First-principles data

| compound | space group | system | functional | remark | result |
|---|---|---|---|---|---|
| monoclinic HfO2 | - | C_O-Sc_Hf complex, charge +2, spin 1/2, on the O site with 3 Hf at a mean 2.08 Å, about C1 symmetry, nucleus: Hf with 6 O at 2.03 to 2.29 Å and 1 C at 2.44 Å, 2.44 Å from the atom with the most spin | r2SCAN on HSE06 geometries | - | net spin within the atom's Voronoi cell 0.051 electrons |
| diamond cubic Si | Fd-3m | interstitial Ti, charge 0, spin 1, about C3v symmetry, nucleus: Si with 4 Si at 2.35 to 2.42 Å and 1 Ti at 2.75 Å, 2.75 Å from the atom with the most spin, mean of 3 alike | HSE06 hybrid DFT | the ground state is unsure | net spin within the atom's Voronoi cell 0.090 electrons; local s-channel spin population (PAW-sphere projection) 0.001 electrons; integrated p spin density inside the atomic PAW sphere 0.027 electrons; Nd↑ − Nd↓ in the atom's PAW sphere 0.001 electrons |